* aluminum monoselenide, 2D slab, uniaxial Δa/a_0 = +0.75%, with a the shortest lattice vector: GLLB-SC reciprocal of the direction-averaged inverse hole effective mass 0.788 m₀
* IrWO5 (Amm2), +1.6% biaxial strain in the (001) plane, other dimensions held: MACE-MPA-0 (machine-learned potential) total energy per atom referenced to zero strain 9.926 meV per atom, mean in-plane normal stress in the tension-positive convention 6.928 GPa
* cobalt nickel silicide (CoNiSi₄) (C2/m), +1% (001) biaxial strain: DFT (LDA) largest Co–ligand distance in the first coordination shell 2.310 Å, strain perpendicular to the (001) plane -0.982 %
* Ca-Ta-Pb compound CaTa₂Pb₂ (P4/nmm): MACE-MPA-0 (machine-learned potential) E_form 0.6 eV/atom
* MoBC (P-6m2): PET-OMat-S (machine-learned potential) lowest ω_opt(Γ) (< 0 if imaginary) -137.4 cm^-1
* CaF2 (Fm-3m): revTPSS E_form -3.9 eV/atom [expt.: formation enthalpy = -1219.6 kJ/mol (fluorite, 298.15 K)]
* Sr₂SiCO₆ (R32), +3% (0001) biaxial strain: DFT-PBE strain perpendicular to the (0001) plane -3.860 %
* MgSn5O6 (Cm): LAK (remark: doubtful: it includes the strain energy of another functional's geometry) E_form -1.6 eV/atom